Relaxed structures from a DFT study of interstitial Li at the P core of the perfect 60° dislocation in GaP (F-43m)

They can include metastable forms and reference structures, such as a clean host or a free molecule. Learned potentials proposed many of the starting structures, and made any amorphous part.

The defect in the dipole's cell (Ga288LiP288, charge +2), relaxed in r2SCAN:
577
Lattice="18.2202 -18.9769 -0.8794 21.7806 18.9769 0.4988 0 0 15.4207" pbc="T T T"
P 23.851 -0.414 -0.226
P 22.121 -3.563 -0.001
Ga 17.625 -2.766 -0.018
Ga 24.339 -2.757 0.004
P 20.067 -6.72 0.143
Ga 22.286 -5.933 0.124
P 15.47 -3.604 0.065
P 19.849 -16.207 0.193
Ga 15.502 -15.417 0.245
Ga 22.135 -15.406 0.195
P 22.296 -13.036 0.219
Ga 24.567 -12.275 0.237
Ga 17.865 -12.248 0.245
P 17.906 -9.886 0.246
P 24.621 -9.88 0.213
Ga 20.122 -9.087 0.203
P 26.879 -6.647 0.19
Ga 15.638 -5.955 0.201
P 29.166 -3.294 0.175
P 15.65 -13.057 0.303
Ga 26.874 -9.069 0.255
Ga 29.133 -5.757 0.254
P 10.654 -0.667 0.292
Ga 13.527 -9.122 0.358
P 13.47 -6.792 0.36
Ga 11.188 -2.949 0.378
P 11.33 -9.897 0.482
Ga 31.621 -2.635 0.47
Ga 9.107 -6.14 0.588
P 38.888 -0.418 0.637
P 6.884 -6.785 0.694
P 9.096 -3.848 0.711
P 32.247 -0.313 0.706
Ga 34.558 0.425 0.666
Ga 4.977 -2.751 0.849
P 35.061 2.759 0.805
Ga 33.121 6.767 0.923
P 5.506 -0.427 1.044
Ga 1.163 0.425 1.014
Ga 30.907 3.811 0.964
P 30.896 6.107 1.023
Ga 7.836 0.315 1.081
P 8.482 2.635 1.112
P 28.749 3.005 1.119
Ga 28.668 9.877 1.123
Ga 10.906 3.332 1.24
P 10.879 5.78 1.214
Ga 26.499 6.806 1.198
P 13.133 9.085 1.233
P 26.462 9.131 1.217
P 24.338 5.949 1.308
Ga 13.128 6.663 1.285
P 19.875 9.08 1.331
Ga 15.39 9.878 1.304
Ga 22.091 9.885 1.307
P 22.146 12.248 1.336
P 15.451 12.27 1.309
Ga 24.36 13.065 1.298
P 15.624 2.731 1.411
Ga 17.844 3.548 1.438
Ga 24.467 3.599 1.367
P 17.696 5.916 1.361
Ga 19.915 6.714 1.357
Ga 17.722 13.035 1.352
P 17.916 15.405 1.413
P 24.532 15.423 1.378
Ga 20.2 16.215 1.42
P 13.877 -0.509 1.543
P 22.316 2.752 1.453
Ga 16.034 0.38 1.595
P 20.527 -0.421 1.677
P 27.161 -0.34 1.701
Ga 22.698 0.405 1.662
P 18.758 -3.57 1.931
Ga 20.949 -2.769 1.897
P 25.573 -3.512 1.975
Ga 14.352 -2.826 1.977
Ga 27.829 -2.656 2.03
Ga 29.072 0.869 1.962
Ga 18.782 -15.403 2.128
Ga 21.19 -12.242 2.147
P 21.242 -9.871 2.133
Ga 23.483 -9.088 2.131
P 16.746 -6.739 2.13
P 23.448 -6.707 2.067
Ga 18.938 -5.932 2.062
Ga 25.684 -5.895 2.093
P 16.538 -16.23 2.161
P 18.951 -13.039 2.166
Ga 14.598 -12.24 2.244
P 27.997 -9.914 2.198
Ga 16.81 -9.093 2.178
P 30.266 -6.615 2.211
P 14.614 -9.899 2.272
Ga 12.373 -6.036 2.303
P 12.254 -3.714 2.291
Ga 10.228 -9.163 2.431
Ga 32.556 -5.885 2.352
P 32.713 -3.497 2.404
P 10.203 -6.857 2.49
Ga 35.06 -2.752 2.465
Ga 5.842 -5.972 2.645
P 35.57 -0.416 2.583
Ga 37.855 0.404 2.573
P 5.93 -3.633 2.75
Ga 8.138 -2.97 2.678
Ga 31.362 0.691 2.676
Ga 34.1 3.643 2.75
P 34.175 5.971 2.831
P 2.199 -0.397 2.935
P 31.899 2.963 2.862
P 8.752 -0.704 3.011
Ga 4.485 0.417 2.971
P 5.005 2.753 2.998
Ga 7.352 3.483 3.038
Ga 29.805 6.835 2.973
P 29.774 9.143 3.03
Ga 27.653 3.762 3.067
P 7.462 5.876 3.051
P 27.609 6.072 3.109
Ga 9.746 6.633 3.123
Ga 12.008 9.927 3.141
P 12.171 2.621 3.199
P 14.304 5.891 3.233
Ga 23.231 6.738 3.24
P 16.52 9.081 3.24
P 23.185 9.092 3.227
Ga 25.378 9.91 3.16
P 25.412 12.252 3.209
Ga 12.613 0.259 3.346
P 25.573 2.803 3.3
Ga 14.412 3.504 3.3
P 21.039 5.922 3.289
Ga 16.545 6.7 3.275
Ga 18.76 9.869 3.259
P 18.824 12.24 3.277
Ga 21.064 13.043 3.273
P 21.259 15.407 3.339
Ga 23.504 16.24 3.32
P 19.002 2.75 3.39
Ga 21.192 3.562 3.366
P 17.195 -0.423 3.569
P 23.851 -0.414 3.629
Ga 19.374 0.397 3.567
Ga 25.984 0.478 3.584
Ga 17.623 -2.765 3.836
P 15.469 -3.605 3.925
P 22.12 -3.564 3.854
Ga 24.338 -2.757 3.859
P 19.85 -16.208 4.048
Ga 22.135 -15.408 4.048
P 20.067 -6.72 3.998
P 26.879 -6.648 4.044
Ga 22.286 -5.933 3.979
P 29.166 -3.295 4.03
Ga 15.502 -15.416 4.101
P 22.296 -13.036 4.074
Ga 24.568 -12.274 4.092
Ga 17.865 -12.248 4.1
P 17.906 -9.885 4.101
P 24.621 -9.879 4.068
Ga 20.122 -9.087 4.058
Ga 26.875 -9.071 4.107
Ga 15.638 -5.955 4.057
Ga 29.133 -5.758 4.108
P 10.654 -0.659 4.125
P 15.65 -13.057 4.159
Ga 13.526 -9.121 4.213
P 13.47 -6.791 4.215
Ga 11.183 -2.926 4.239
P 11.33 -9.897 4.338
Ga 31.621 -2.635 4.324
Ga 9.106 -6.135 4.442
P 6.883 -6.786 4.549
P 38.889 -0.418 4.492
Ga 34.557 0.425 4.521
P 9.096 -3.846 4.563
P 32.247 -0.313 4.561
Ga 4.978 -2.749 4.7
P 35.061 2.759 4.66
Ga 30.907 3.811 4.819
Ga 33.121 6.767 4.778
P 5.513 -0.429 4.895
Ga 7.852 0.307 4.909
Ga 1.165 0.424 4.867
P 30.896 6.106 4.878
P 8.484 2.633 4.964
P 28.749 3.005 4.974
Ga 28.668 9.877 4.978
Ga 10.904 3.33 5.087
P 10.88 5.78 5.067
Ga 13.126 6.665 5.138
Ga 26.499 6.806 5.053
P 13.133 9.087 5.088
P 26.462 9.131 5.072
Ga 24.467 3.6 5.221
P 17.696 5.917 5.215
P 24.338 5.949 5.163
Ga 19.915 6.714 5.212
P 19.875 9.08 5.186
Ga 15.389 9.879 5.159
Ga 22.091 9.885 5.162
P 22.146 12.248 5.191
P 15.451 12.27 5.164
Ga 17.722 13.036 5.207
Ga 24.361 13.065 5.152
P 24.533 15.423 5.232
P 15.624 2.732 5.264
P 22.316 2.752 5.308
Ga 17.842 3.548 5.294
P 17.917 15.405 5.268
Ga 20.201 16.215 5.275
P 13.863 -0.504 5.361
Ga 16.016 0.377 5.449
P 20.529 -0.421 5.532
Ga 22.699 0.405 5.517
P 27.161 -0.34 5.557
P 18.757 -3.57 5.786
P 25.573 -3.512 5.83
Ga 14.345 -2.805 5.83
Ga 20.948 -2.769 5.752
Ga 29.072 0.869 5.817
P 23.448 -6.707 5.923
Ga 18.938 -5.931 5.917
Ga 25.684 -5.895 5.947
Ga 27.829 -2.656 5.885
P 16.538 -16.23 6.017
Ga 18.783 -15.404 5.982
P 18.951 -13.04 6.022
Ga 21.191 -12.243 6.001
P 21.242 -9.872 5.989
Ga 16.81 -9.093 6.033
Ga 23.483 -9.089 5.986
P 16.745 -6.739 5.986
Ga 14.598 -12.239 6.099
P 14.614 -9.898 6.128
P 27.997 -9.913 6.053
P 30.266 -6.614 6.066
P 12.254 -3.711 6.144
Ga 12.372 -6.032 6.157
Ga 32.556 -5.885 6.207
Ga 10.228 -9.161 6.286
P 10.202 -6.856 6.343
P 32.713 -3.497 6.259
Ga 35.06 -2.752 6.32
P 35.571 -0.416 6.438
Ga 37.856 0.404 6.427
Ga 5.842 -5.971 6.498
Ga 8.14 -2.971 6.527
Ga 31.362 0.691 6.531
P 5.931 -3.632 6.602
Ga 34.1 3.643 6.606
P 31.899 2.963 6.718
P 34.175 5.971 6.686
P 2.201 -0.397 6.789
Ga 4.488 0.416 6.817
Ga 29.805 6.835 6.828
P 8.757 -0.704 6.853
P 5.006 2.752 6.852
Ga 7.355 3.482 6.882
Ga 27.652 3.762 6.923
P 7.463 5.876 6.905
P 29.774 9.143 6.885
P 12.172 2.619 7.048
P 27.609 6.072 6.964
Ga 9.746 6.635 6.971
Ga 12.008 9.929 6.994
Ga 25.379 9.91 7.014
P 14.305 5.892 7.086
P 21.04 5.923 7.143
Ga 16.545 6.701 7.129
Ga 23.231 6.738 7.094
P 16.52 9.082 7.094
P 23.186 9.092 7.082
Ga 18.761 9.87 7.113
P 18.824 12.241 7.132
P 25.413 12.252 7.064
Ga 21.064 13.043 7.127
Ga 12.614 0.253 7.174
P 19.005 2.751 7.244
P 25.573 2.803 7.155
Ga 14.411 3.504 7.151
Ga 21.193 3.562 7.221
P 21.259 15.407 7.193
Ga 23.504 16.24 7.173
P 17.197 -0.423 7.418
Ga 19.374 0.397 7.42
Ga 25.984 0.478 7.439
P 23.851 -0.414 7.484
P 22.121 -3.563 7.709
Ga 17.621 -2.764 7.691
Ga 24.339 -2.757 7.714
Ga 22.286 -5.933 7.834
P 15.466 -3.601 7.776
P 19.851 -16.208 7.903
Ga 22.137 -15.408 7.9
P 22.297 -13.037 7.929
Ga 24.569 -12.278 7.946
P 24.622 -9.882 7.925
Ga 20.122 -9.087 7.913
P 20.067 -6.72 7.853
P 26.879 -6.647 7.899
Ga 15.636 -5.951 7.911
P 29.166 -3.294 7.885
Ga 15.502 -15.417 7.955
P 15.65 -13.057 8.014
Ga 17.865 -12.248 7.955
P 17.906 -9.886 7.956
Ga 26.874 -9.068 7.959
Ga 29.133 -5.757 7.963
P 10.655 -0.655 7.975
Ga 13.526 -9.119 8.069
P 13.469 -6.789 8.07
Ga 11.184 -2.922 8.088
P 11.33 -9.896 8.192
Ga 31.621 -2.635 8.18
Ga 9.106 -6.136 8.295
P 38.888 -0.418 8.346
P 6.883 -6.786 8.403
P 9.098 -3.847 8.412
P 32.247 -0.313 8.416
Ga 34.558 0.425 8.376
P 35.061 2.759 8.515
Ga 4.976 -2.75 8.551
Ga 33.121 6.768 8.633
P 5.511 -0.43 8.746
Ga 7.85 0.306 8.742
Ga 1.165 0.424 8.719
Ga 30.907 3.811 8.675
P 30.896 6.107 8.733
P 8.488 2.63 8.811
P 28.749 3.005 8.83
Ga 28.668 9.877 8.833
Ga 10.906 3.334 8.928
P 10.881 5.783 8.918
Ga 26.499 6.806 8.908
P 13.134 9.089 8.942
P 26.462 9.131 8.927
P 24.338 5.949 9.019
Ga 13.129 6.667 8.989
P 19.876 9.081 9.041
Ga 15.391 9.88 9.013
Ga 22.091 9.886 9.017
P 22.146 12.248 9.046
P 15.451 12.271 9.019
Ga 24.361 13.065 9.006
P 15.63 2.732 9.114
Ga 17.846 3.549 9.147
Ga 24.467 3.6 9.077
P 17.698 5.918 9.069
Ga 19.916 6.715 9.066
Ga 17.722 13.036 9.062
P 17.917 15.406 9.123
P 24.531 15.422 9.087
Ga 20.201 16.215 9.13
P 13.873 -0.504 9.202
P 22.317 2.752 9.163
Ga 16.025 0.377 9.299
P 20.528 -0.42 9.386
P 27.161 -0.34 9.412
Ga 22.699 0.405 9.372
P 18.758 -3.57 9.639
Ga 20.948 -2.768 9.607
P 25.573 -3.512 9.685
Ga 14.349 -2.805 9.685
Ga 27.829 -2.656 9.741
Ga 29.072 0.869 9.673
Ga 18.783 -15.403 9.837
P 21.242 -9.872 9.843
Ga 23.483 -9.088 9.84
P 16.746 -6.739 9.839
P 23.448 -6.707 9.777
Ga 18.938 -5.932 9.772
Ga 25.685 -5.896 9.803
P 16.538 -16.23 9.871
P 18.951 -13.04 9.877
Ga 21.19 -12.243 9.856
P 27.995 -9.907 9.906
Ga 16.81 -9.093 9.887
P 30.266 -6.614 9.921
Ga 14.598 -12.24 9.954
P 14.614 -9.899 9.982
Ga 12.372 -6.031 10.013
P 12.254 -3.708 9.997
Ga 10.228 -9.162 10.141
Ga 32.557 -5.884 10.062
P 32.714 -3.497 10.114
P 10.203 -6.856 10.197
Ga 35.061 -2.752 10.176
P 35.571 -0.416 10.293
Ga 37.856 0.404 10.282
Ga 5.842 -5.973 10.352
Ga 8.139 -2.981 10.372
Ga 31.362 0.691 10.386
P 5.928 -3.633 10.454
Ga 34.1 3.643 10.461
P 34.175 5.972 10.541
P 2.197 -0.397 10.643
P 31.898 2.963 10.573
P 8.733 -0.705 10.701
Ga 4.48 0.418 10.661
P 5.007 2.752 10.708
Ga 7.359 3.47 10.725
Ga 29.805 6.835 10.683
P 29.774 9.144 10.74
Ga 27.652 3.762 10.778
P 7.464 5.867 10.764
P 27.609 6.072 10.82
Ga 9.74 6.645 10.811
Ga 12.01 9.93 10.848
P 12.185 2.635 10.895
P 14.31 5.896 10.939
Ga 23.231 6.738 10.95
P 16.522 9.084 10.949
P 23.185 9.092 10.937
Ga 25.378 9.91 10.87
P 25.412 12.252 10.919
Ga 12.648 0.267 11.014
P 25.573 2.803 11.01
Ga 14.43 3.511 11.001
P 21.04 5.923 10.999
Ga 16.551 6.703 10.983
Ga 18.762 9.871 10.968
P 18.825 12.241 10.987
Ga 21.064 13.043 10.982
P 21.259 15.407 11.048
Ga 23.503 16.239 11.027
P 19.005 2.75 11.099
Ga 21.194 3.562 11.076
P 17.197 -0.425 11.272
P 23.851 -0.414 11.339
Ga 19.374 0.396 11.276
Ga 25.983 0.478 11.295
Ga 17.624 -2.766 11.545
P 15.471 -3.605 11.628
P 22.12 -3.563 11.564
Ga 24.338 -2.757 11.57
P 20.067 -6.72 11.708
Ga 22.286 -5.933 11.689
P 29.166 -3.295 11.74
P 10.672 -0.675 11.746
P 19.85 -16.208 11.758
Ga 15.502 -15.417 11.81
Ga 22.135 -15.407 11.757
P 22.296 -13.037 11.784
Ga 24.568 -12.275 11.801
Ga 17.865 -12.248 11.81
P 17.906 -9.886 11.811
P 24.621 -9.88 11.778
Ga 20.122 -9.087 11.768
Ga 26.873 -9.07 11.818
P 26.879 -6.648 11.755
Ga 15.638 -5.955 11.766
Ga 29.133 -5.757 11.819
P 15.65 -13.057 11.869
Ga 13.526 -9.121 11.923
P 13.47 -6.791 11.924
P 11.33 -9.897 12.047
Ga 11.187 -2.948 11.951
Ga 31.621 -2.635 12.035
Ga 9.106 -6.142 12.15
P 38.889 -0.417 12.202
Ga 34.557 0.424 12.231
P 6.882 -6.785 12.258
P 9.095 -3.849 12.264
P 32.247 -0.313 12.272
Ga 4.972 -2.764 12.406
P 35.061 2.759 12.37
Ga 30.907 3.811 12.53
Ga 33.121 6.767 12.488
P 5.475 -0.433 12.607
Ga 7.78 0.266 12.595
Ga 1.165 0.425 12.577
P 30.896 6.107 12.589
P 8.489 2.617 12.68
P 28.749 3.005 12.685
Ga 28.668 9.876 12.688
Ga 10.966 3.447 12.762
P 10.883 5.837 12.777
Ga 13.149 6.681 12.846
Ga 26.499 6.806 12.763
P 13.137 9.096 12.798
P 26.462 9.131 12.782
Ga 24.467 3.6 12.932
P 17.697 5.916 12.925
P 24.338 5.949 12.874
Ga 19.916 6.714 12.922
P 19.875 9.08 12.896
Ga 15.395 9.883 12.869
Ga 22.09 9.885 12.872
P 22.145 12.247 12.902
P 15.453 12.273 12.875
Ga 17.724 13.037 12.917
Ga 24.359 13.062 12.862
P 24.527 15.42 12.942
P 15.631 2.727 12.967
P 22.316 2.752 13.019
Ga 17.848 3.547 13.003
P 17.917 15.406 12.978
Ga 20.201 16.215 12.986
P 13.865 -0.509 13.068
P 20.528 -0.421 13.242
Ga 16.024 0.371 13.153
Ga 22.699 0.405 13.228
P 27.161 -0.34 13.267
P 18.758 -3.57 13.496
P 25.573 -3.512 13.54
Ga 14.357 -2.813 13.536
Ga 20.949 -2.769 13.463
Ga 29.072 0.869 13.528
P 23.448 -6.707 13.632
Ga 18.938 -5.932 13.627
Ga 27.829 -2.656 13.596
Li 10.383 0.877 13.632
P 16.538 -16.23 13.726
Ga 18.783 -15.403 13.692
P 18.951 -13.04 13.732
Ga 21.19 -12.243 13.712
P 21.242 -9.872 13.698
Ga 16.81 -9.094 13.743
Ga 23.483 -9.088 13.696
P 16.746 -6.74 13.694
Ga 25.684 -5.896 13.658
Ga 14.598 -12.24 13.809
P 14.614 -9.9 13.837
P 27.996 -9.909 13.766
P 30.266 -6.614 13.777
Ga 12.374 -6.039 13.868
Ga 32.556 -5.884 13.918
P 12.263 -3.714 13.854
Ga 10.228 -9.162 13.996
P 32.713 -3.497 13.97
Ga 35.06 -2.752 14.031
P 10.202 -6.855 14.054
P 35.571 -0.416 14.148
Ga 37.856 0.404 14.138
Ga 5.839 -5.977 14.21
Ga 8.136 -3.013 14.232
Ga 31.362 0.691 14.241
P 5.921 -3.637 14.315
Ga 34.1 3.643 14.316
P 31.899 2.963 14.428
P 34.175 5.971 14.396
P 2.196 -0.396 14.502
Ga 4.478 0.423 14.543
Ga 29.805 6.835 14.538
P 8.713 -0.732 14.604
P 5.004 2.755 14.564
Ga 7.353 3.477 14.602
Ga 27.652 3.762 14.633
P 7.462 5.873 14.615
P 29.774 9.144 14.595
P 27.609 6.073 14.675
Ga 9.739 6.643 14.701
Ga 12.009 9.93 14.708
Ga 25.378 9.908 14.725
P 12.168 2.609 14.761
P 14.303 5.885 14.799
Ga 16.547 6.697 14.84
Ga 23.231 6.737 14.805
P 16.519 9.079 14.805
P 23.184 9.091 14.793
Ga 18.76 9.868 14.824
P 18.824 12.24 14.842
P 25.41 12.25 14.775
Ga 21.064 13.042 14.839
P 25.573 2.803 14.866
Ga 14.433 3.497 14.856
Ga 21.193 3.561 14.932
P 21.039 5.922 14.854
P 21.259 15.407 14.904
Ga 23.504 16.239 14.886
Ga 12.704 0.203 14.956
P 19.004 2.749 14.956
P 17.194 -0.425 15.13
Ga 19.373 0.396 15.131
Ga 25.983 0.479 15.15
